DFT results

## cubic Ca6Si2NF (Fm-3m)
r2SCAN results
cell volume per atom: 21.6 Å³/atom

## triclinic C28H40N4O4 (P-1)
r²SCAN+rVV10 results
cell volume per atom: 8.4 Å³/atom

## monoclinic UPa2Cs2Se6 (C2/m)
r²SCAN+rVV10 results
cell volume per atom: 35.9 Å³/atom

## Cs3Pm2BiSe6 (C2/m)
r²SCAN+rVV10 results
cell volume per atom: 33.6 Å³/atom

## monoclinic GaInTlBr3 (P2_1/m)
r²SCAN+rVV10 results
cell volume per atom: 31.3 Å³/atom

## tetragonal Pd2YGe2 (P4/nmm)
r2SCAN results
cell volume per atom: 18.3 Å³/atom

## Ta5Ir4Au (P4/mmm)
r2SCAN results
cell volume per atom: 16.1 Å³/atom

## Pd3RhSe8 (R-3m)
r²SCAN+rVV10 results
cell volume per atom: 21.5 Å³/atom